Calculated properties

| Crystal | Case | Functional | Remark | Result |
|---|---|---|---|---|
| atomic H on the Al/Ru-terminated RuAl(110) surface | the most weakly bound atom of an adsorbed layer of 10.5 H atoms/nm² (8 per cell), with the others left on the surface, most stable site | rev-vdW-DF2 | - | vibrational frequency of H in the fixed host (lowest of three modes) 518 cm⁻¹; vibrational frequency of H in the fixed host (middle of three modes) 583 cm⁻¹; vibrational frequency of H in the fixed host (highest of three modes) 1857 cm⁻¹ |
| transition state of hydrogen in-diffusion at the scandium-terminated ScSi(010) surface | axes c < a < b, the most weakly bound atom of an adsorbed layer of 10.3 H atoms/nm² (6 per cell), with the others left on the surface, between its most stable site on the surface and that up to 2.15 Å deep | rev-vdW-DF2 | - | vibrational frequency of H in the fixed host (lower of two modes across the path) 1155 cm⁻¹; vibrational frequency of H in the fixed host (higher of two modes across the path) 1521 cm⁻¹ |
| additional H atom in a-Ta₅₀Si₂₀N₃₀ | most stable site in one supercell, with Ta atoms at 1.91, 1.97, 2.00 and 2.05 Å | DFT-r2SCAN | a learned potential made the glass | vibrational frequency of H in the fixed host (lowest of three modes) 956 cm⁻¹; vibrational frequency of H in the fixed host (middle of three modes) 1154 cm⁻¹; vibrational frequency of H in the fixed host (highest of three modes) 1396 cm⁻¹ |